Calculated properties

When neodymium-doped HfO₂ in the polar Pca2_1 phase, Nd on 6.25% of cation sites with compensating V_O on 1.56% of O sites ((001) film, ε_xx = ε_yy = -2%, single SQS cell (Hf₃₀Nd₂O₆₃), lowest unconstrained switching pathway found, 32 f.u. switched) is calculated with r2SCAN+rVV10 (remark: 4f levels left out), the V/N_cation at the transition state is 32.92 Å³ and the computed energy gap (at the transition state) is 4.04 eV. When an intermediate of the gas-phase ligand exchange YCp3 + Al(CH3)3 → Y(CH3)Cp2 + Al(CH3)2Cp (singlet state, old and new bonds both present) is calculated with PBE0-D3(BJ)//ωB97X-D3(BJ) (remark: not checked against measurements), the relative enthalpy ΔH at 298 K (isolated reactants taken as zero) is -33.3 kJ/mol. When a single Cl adatom on bare CoSi2(111), ending in a Si-Co-Si trilayer is calculated with transition-state theory on RPBE with r2SCAN+rVV10's prefactor (remark: the same calculation in r2SCAN+rVV10 missed its lab check on barriers), the rate constant k_hop(25 °C) per path, easiest direction is 5.6e+09 s⁻¹, the rate constant k_hop(100 °C) per path, easiest direction is 2.3e+10 s⁻¹, the rate constant k_hop(250 °C) per path, easiest direction is 1.1e+11 s⁻¹ and the rate constant k_hop(400 °C) per path, easiest direction is 2.7e+11 s⁻¹. When the reaction N-Si(SiCl3)(NH2)2* + NH3 → N-Si(NH2)3* + SiHCl3 (co-reactant's ligand exchange; following N-H* + Si2Cl6 → N-Si(SiCl3)Cl2* + HCl and then N-Si(SiCl3)Cl2* + NH3 → N-Si(SiCl3)Cl(NH2)* + HCl and then N-Si(SiCl3)Cl(NH2)* + NH3 → N-Si(SiCl3)(NH2)2* + HCl; the grafted Si is bonded to one NH of the surface; SiCl3 = trichlorosilyl) on β-Si₃N₄(0001) with NH₂ at 6.0 × 10¹⁴ cm⁻² and NH at 6.0 × 10¹⁴ cm⁻² (1.50 nm² surface cell) is calculated with r2SCAN+rVV10, the reaction-induced change in the cell's outward surface dipole, with any gaseous byproduct removed, relative to the surface before the step is 0.48 e Å. We ran r2SCAN on HSE06 geometries on the Al-vacancy pair (Al_Y–V_O) in cubic Y₂O₃ (space group Ia3̄) (charge +1, spin 1/2, on the Y site with 6 O at a mean 2.28 Å, about C1 symmetry, nucleus: O with 4 Y at 2.21 to 2.35 Å, 2.21 Å from the atom with the most spin) (remark: the sign means little, as η is near 1) and found that its ¹⁷O nuclear quadrupole coupling e²Qq/h is 0.82 MHz. We ran ωB97M-V//r2SCAN+rVV10 on the reaction Ni(py)* + 2 F* → Ni vacancy + NiF2(py)(g) (py = pyridine) at a top Ni atom (originally bonded to 5 F) on NiF₂(110) (surface unit cell of 1.20 nm²) (remark: not checked against measurements) and found that its desorption energy of the volatile etch product is 6.05 eV. We ran r2SCAN+rVV10 on the reaction N2H4 → NH2* + NH2* (dissociative adsorption) on bare Cu(100) (1.01 nm² cell) and found that its ZPE correction to the activation barrier, relative to the adsorbed state is -0.16 eV, its ZPE contribution to the saddle-point energy relative to the separated reactants is -0.09 eV, its ΔZPE_ads before reaction is 0.07 eV and its ΔZPE of reaction (separated reactants → product) is -0.04 eV. When a Ga atom (bonded to 4 O at 1.80 to 1.91 Å) (the 2nd highest in coupling of 3 such) in a-InGaO (In:Ga = 1:2) (pristine structure from quench run 7) is calculated with HSE06 on r2SCAN geometries (remark: such values missed their lab check; a learned potential made the glass), the ⁷¹Ga C_Q is 16.0 MHz. When the reaction Ti(CH3)(NH2)Cp2* → Ti(CH3)Cp2* + NH2* on N/Ti-terminated TiN(100) is calculated with RPBE//rev-vdW-DF2 (remark: this method puts whole depositions too far uphill), the reaction energy E_rxn, non-interacting separate adsorbates is 0.94 eV. We ran r2SCAN+rVV10 on one CO molecule in glassy GeSe₂ (most favorable site in one cell, center to nearest glass atom 1.74 Å before insertion, shortest contact after insertion 3.22 Å for C–Se, no thermal motion) (remark: a learned potential made the glass; counted from a lower form of the glass) and found that its net AIM charge on the molecule is -0.05 e, its bond length r of the molecule is 1.138 Å, its largest shift in position of a host atom is 1.97 Å and its strain energy E_strain of the host glass is 0.02 eV. When an O atom (bonded to 2 In, 1 Ga and 1 Zn; 3.97 Å from the defect) at an O vacancy holding two H (charge +2; as one H on metal and a hydroxyl; the missing O was bonded to 2 In, 1 Ga and 1 Zn; nearest metals In at 2.2 Å, Zn at 2.2 Å, In at 2.3 Å, Ga at 2.3 Å and In at 3.4 Å) in amorphous mixed oxide of indium, gallium and zinc in the atomic proportions 5:1:3 is calculated with LAK on r2SCAN geometries (remark: such values missed their lab check; a learned potential made the glass), the ¹⁷O quadrupole coupling C_Q (eQV_zz/h) is 3.10 MHz. We ran HSE06+D3(BJ)//r2SCAN+rVV10 on a 4-atom iron nucleus on the surface of monolayer WS₂ (most stable configuration found, no reaction with the surface) (remark: the same calculation in r2SCAN+rVV10 missed its lab check; rests on an intact structure that is metastable against reacting with the surface) and found that its fragmentation energy into adsorbed clusters of 2 and 2 atoms is 1.76 eV. We ran r2SCAN+rVV10 on the reaction Si-O + HBr → Si-Br + H-O of one molecule with one Si-O bond in glassy Hf₂Si₂O₅N₂ (pre-reaction complex at one representative 1.67 Å Si–O bond, attacked Si coordinated by 2 O and 2 N, leaving O by 2 Si, Si–O–Si angle 129°) (remark: a learned potential made the glass; other bonds change too) and found that its distance of the departing oxygen atom from the attacked silicon atom is 1.74 Å, its Si–Br_mol distance at the attacked Si is 3.10 Å, its d(Br_molecule–H_transferred) is 1.44 Å and its O(leaving)–H(transferred) distance is 1.98 Å. We ran r2SCAN-D4/SMD//B3LYP-D4 on the aqueous cleavage of the Si-Ge bond of SiH(GeH3)(OH)-GeH3 (a cluster model of SiGe) by NH2O⁻ (3 further explicit waters, etchant at 1 mol/L, associative path) (remark: this method missed its lab check) and found that its ΔG of the reactant complex vs. separated reactants (25 °C) is -26.3 kJ/mol, its ΔG‡(TS1) vs. separated reactants (Si–O formation + H transfer, 25 °C) is 10.5 kJ/mol, its Gibbs free energy of the first intermediate (adduct) relative to the separated reactants at 25 °C is -12.8 kJ/mol, its free energy of the second transition state (Si–Ge bond breaking) relative to the isolated reactants at 25 °C is -1.9 kJ/mol, its relative Gibbs energy ΔG of INT2 (bond cleaved, incoming group bound to the central atom, 25 °C, separated reactants as zero) is -22.3 kJ/mol and its ΔG‡ for H transfer via TS3 measured from the separated reactants at 25 °C is -20.9 kJ/mol. We ran rev-vdW-DF2 on an ordered monolayer of the amine C10H6F17N (R-NH2 → RNH2*, R = 1H,1H,2H,2H-perfluorodecyl) on Co(0001) (clean surface) (coverage 2.72 molecules nm⁻², 1 per surface cell) (remark: this kind of calculation missed its lab check; such tilts were far too large) and found that its tilt angle of the tails relative to the surface normal is 48 degrees. When an Au dopant on a Ga site (Au_Ga) in cubic GaP (charge +1, spin 3/2, about Td symmetry, nucleus: Ga with 4 P at 2.36 Å, 9.44 Å from the atom with the most spin, mean of 4 alike) is calculated with hybrid DFT (HSE06) (remark: the ground state is unsure; the isotropic part lacks core polarization), the ⁶⁹Ga principal hyperfine coupling constant (smallest in magnitude) is -1.11 MHz, the ⁶⁹Ga principal hyperfine coupling constant (second largest in magnitude) is -1.18 MHz and the ⁶⁹Ga principal hyperfine coupling constant (largest in magnitude) is -1.18 MHz. When the second intermediate in the aqueous cleavage of the Si-Si bond of Si(SiH3)(OH)2-SiH3 (a cluster model of silicon) by OH⁻ (1 further explicit water, etchant at 1 mol/L, associative path; at this point: with the bond broken and a new group on the center) is calculated with ωB97M-V/SMD//B3LYP-D4, the IAO net charge q(Si) of the central atom is 1.56 e and the intrinsic atomic orbital (IAO) charge of the departing silicon is -0.27 e. When a single gas-phase pair of neutral Ta and Hg atoms (classical trajectories on the repulsive branch of the lowest potential curve found, at the stated c.m. energy) is calculated with scalar-relativistic CCSD(T) (remark: not checked against measurements; less sure, as one determinant describes the pair poorly), the transport cross section at 100 eV is 5.68 Å² and the transport cross section at 300 eV is 3.73 Å². When the F-vacancy pair (F_O–V_O) in hexagonal La₂O₃ (space group P3̄m1) (charge -2, spin 3/2, on the O site with 6 La at a mean 2.73 Å and the O site with 4 La at a mean 2.39 Å, about Cs symmetry, nucleus: La with 6 O at 2.40 to 3.05 Å, 3.76 Å from the atom with the most spin) is calculated with PBEsol on HSE06 geometries (remark: hardly checked against measurements for such a metal; the ground state is unsure; the orbital term is left out, and may be large; the isotropic part lacks core polarization), the ¹³⁹La isotropic hyperfine coupling constant is 34.9 MHz and the anisotropic ¹³⁹La hyperfine coupling constant b (A∥ = a + 2b) is -2.51 MHz. We ran DFT (r2SCAN) on an O atom (neighbours Ga at 1.87 Å (which has 3 O), Ga at 1.95 Å (5 O), Ga at 1.95 Å (4 O); 1.91 Å from the defect) at an O vacancy with one H 3.0 Å away (charge 0; as H on metal; the missing O was bonded to 3 Ga; the metals nearest to the vacant site are Ga at 1.2 Å, Ga at 1.8 Å, Ga at 2.5 Å, Ga at 3.1 Å and Ga at 3.2 Å) in non-crystalline Ga₂O₃ (remark: not checked against measurements; a learned potential made the glass; this form is never the stable one in HSE06) and found that its isotropic hyperfine interaction constant of the ¹⁷O nucleus is -35.6 MHz, its ¹⁷O hyperfine coupling A_xx (smallest-magnitude principal value) is -20.2 MHz, its ¹⁷O hyperfine tensor eigenvalue of second-largest magnitude is -20.5 MHz and its principal ¹⁷O hyperfine coupling constant of largest magnitude is -66.1 MHz. When the reaction 3 MoO2Br2(g) + 4 NH3(g) → Mo(s) + 2 MoOBr3(g) + 2 H2(g) + 2 N2(g) + 4 H2O(g) is calculated with CCSD(T) with measured sublimation enthalpies, the 298 K reaction enthalpy is 1.15 eV. When bromine loss from adsorbed SiBrN(CH₃)₂ (SiBrN(CH₃)₂* → SiN(CH₃)₂* + Br*) on the Si/Ti-terminated C54-TiSi₂(131) slab with bulk axes a < b < c is calculated with harmonic transition-state theory on optB88-vdW//rev-vdW-DF2 (remark: the same calculation in rev-vdW-DF2 missed its lab check on barriers; a pose with a barely broken bond is lower; an earlier saddle may be higher), the log₁₀ of the forward rate constant k_f (s⁻¹) at 200 °C is 11.6, the log₁₀ of the forward rate constant k_f (s⁻¹) at 300 °C is 12.1 and the log₁₀ of the forward rate constant k_f (s⁻¹) at 400 °C is 12.4. We ran r2SCAN+rVV10 on a shorted metal/ZnO/metal structure ((0001)-oriented wurtzite film, Co(0001) electrodes) (8 cation planes thick, hcp Co strained to fit the film, abrupt single-domain model, at the interface that the polarization points away from) (remark: not checked against measurements; an electrode reconstructed) and found that its number of contacts per unit area between film O and electrode Co atoms is 19.4 per nm², its minimum O(film)–Co(electrode) interatomic distance d_min is 2.02 Å, its average O–Co contact length (O in the film, Co in the electrode) is 2.19 Å, its number of contacts per unit area between film Zn and electrode Co atoms is 16.6 per nm², its minimum Zn(film)–Co(electrode) interatomic distance d_min is 2.74 Å and its average Zn–Co contact length (Zn in the film, Co in the electrode) is 2.83 Å. When an Ag dopant on a Sn site (Ag_Sn) in cassiterite (SnO₂) (charge -1, spin 1, about D2h symmetry, nucleus: Sn with 6 O at 2.06 to 2.07 Å, 5.86 Å from the atom with the most spin, mean of 12 alike) is calculated with PBEsol on HSE06 geometries, the Voronoi spin population of the atom is 0.000 electrons.